When In2Al3As3Sb2 (Imm2) is calculated with GGA-PBEsol (remark: without LO-TO splitting), the maximum zone-center phonon frequency (no LO-TO splitting) is 345 cm-1.

We ran AM05 on Cs3K2AgSb2 (R-3m) (ε_biax = -3.6% in the (10-10) plane, all other strains zero) and found that its conduction-band effective mass is 0.18 mₑ.

We ran MACE-MPA-0 (machine-learned potential) on PbPtO3 (Cmcm) (constrained to the BaPtO3 lattice) and found that its K0 is 66 GPa.

When La2NiGaO6 (C2/m) (spins ferromagnetic) is calculated with HSE (remark: doubtful: it includes the strain energy of another functional's geometry), the formation energy from the elements is -2.61 eV atom⁻¹.

We ran r²SCAN on Ce2Ir3PdSi4 (P-4m2) (external pressure of 5 GPa) and found that its calculated electronic band gap is 0.00 eV.

We ran r2SCAN50 on YSeCl (Pmmn) and found that its calculated minimum direct band gap is 5.887 eV and its median of the energy distribution of optical transitions is 10.18 eV.

We ran HSEsol on SrTiV2O8 (P-3) (constrained to the SrGeV2O8 lattice) and found that its calculated minimum direct band gap is 4.308 eV.

When Mg2Zn2S3Se (P3m1) is calculated with GGA-PBEsol, the lattice parameter a is 3.948 Å, the c-axis lattice parameter is 12.85 Å, the mass density is 3.393 g/cc and the average nearest-neighbor distance is 2.368 Å.

When PbSiC2 (Pmm2) is calculated with r2SCAN+rVV10, the DOS near EF (about ±0.2 eV) is 0.303 states/eV per atom.

When Mo2RhAl (P4/mmm) is calculated with MACE-MPA-0 (machine-learned potential), the K0 is 234 GPa.

When RuCu3Al3 (R3m) is calculated with GGA-PBEsol, the DOS near EF (about ±0.2 eV) is 0.527 states/eV per atom.

We ran BEEF-vdW on Ti3Ru4 (I4/mmm) and found that its calculated electronic band gap is 0.00 eV.